A neutral vacancy on the Zn sublattice (13-fold site) in Pt$_{5}$Zn$_{6}$ [Immm, no. 71] (supercell of 33 atoms) was studied in r2SCAN meta-GGA, where its average DOS within approximately ±0.4 eV of the Fermi level equals 0.239 states/eV per atom. Within optB88-vdW, a neutral vacancy on the Sn sublattice in Mg$_{3}$Ir$_{2}$RhSn$_{3}$ [P$\bar{6}$2m, no. 189] (supercell of 27 atoms) is found to have an average DOS within approximately ±0.4 eV of the Fermi level of 0.482 states/eV per atom. Within DFT (PBEsol), the neutral Mg self-interstitial in MgAu$_{8}$Al$_{2}$ [P$\bar{1}$, no. 2] (supercell of 33 atoms) is found to have an average DOS within approximately ±0.4 eV of the Fermi level of 0.227 states/eV per atom. Within DFT (PBEsol), a neutral Cl-on-Pd antisite defect in K$_{2}$PdF$_{3}$Cl [Amm2, no. 38] (28-atom cell, chemical potentials of the pure elements) is found to have a formation enthalpy of 2.39 eV. P replacing O in La$_{2}$C$_{2}$N$_{4}$O [C2/c, no. 15] (1 out of 6) was studied in r2SCAN+D3(BJ)-ATM (remark: doubtful), where its computed max. energy gap near E$_{F}$ equals 1.512 eV. Within r2SCAN+D3(BJ), the (11-20) surface of Ga5NP3As [R3m] (5.6 Å film) is found to have a γ$_{surf}$ of 0.91 J m⁻². Within DFT (PBEsol), the (010) surface of Pb4SnSe2Te3 [Cm] (6.7 Å film) is found to have an EA of 4.08 eV. Sc replacing Ta in Ta$_{2}$VRh [P4$_{2}$/mmc, no. 131] (1 out of 16) was studied in SG4, where its average DOS within approximately ±0.4 eV of the Fermi level equals 0.843 states/eV per atom. Within SOGGA, a neutral vacancy on the Ba sublattice in barium zinc oxysulfide [Pca2$_{1}$, no. 29] (32-atom cell, chemical potentials of the pure elements) (remark: doubtful: it includes the strain energy of another functional's geometry) is found to have a formation enthalpy of 7.18 eV. a Ca$_{3}$Ag$_{2}$Zn(1 0 1) slab [P4/mmm, no. 123] (10.3 Å thick) was studied in r2SCAN meta-GGA, where its mean nearest-neighbour distance equals 3.088 Å, its separation of the film's two opposite outermost atomic planes equals 9.064 Å and its minimum atomic pair distance r$_{min}$ equals 2.942 Å. Within BEEF-vdW, Ba$_{3}$Zn$_{2}$Pb$_{4}$ [C2/m, no. 12] (remark: doubtful: it includes the strain energy of another functional's geometry) is found to have a formation enthalpy of -0.39 eV atom⁻¹. Within r2SCAN meta-GGA, Ag substituting for Au (site 3 of 3) in Ca2Au4Zn3Ga [C222] (1 in 12) (remark: doubtful: the cells may differ in a second way, such as a distortion that only some of them made, so their differences needn't come from the stated change) is found to have an average DOS within approximately ±0.4 eV of the Fermi level of 0.390 states/eV per atom. Within optB88-vdW, Au replacing Pd in Sc$_{4}$PdNi$_{3}$ [R$\bar{3}$m, no. 166] (1 out of 4) is found to have an average DOS within approximately ±0.4 eV of the Fermi level of 0.723 states/eV per atom. Within r2SCAN meta-GGA, SrCd$_{2}$PbTe$_{4}$ [P2/m, no. 10] (remark: doubtful: the gap is so narrow that the bands may be inverted) is found to have a directional harmonic mean hole mass ⟨1/m$_{h}$*⟩⁻¹ of 0.286 m0. BaPbUCoO$_{6}$ [F$\bar{4}$3m, no. 216] was studied in CHGNet 0.3.0 (machine-learned potential) (remark: doubtful: the cell and its end members may not have kept one structure), where its alloy formation enthalpy from the Fm$\bar{3}$m parent compounds Ba$_{2}$UCoO$_{6}$ and Pb$_{2}$UCoO$_{6}$ equals -2.665 meV/atom. ZnHg$_{4}$S$_{2}$Se$_{3}$ [F222, no. 22] was studied in SevenNet-l3i5+D3(BJ) (machine-learned potential), where its average volume per atom equals 26.6 Å^3/atom.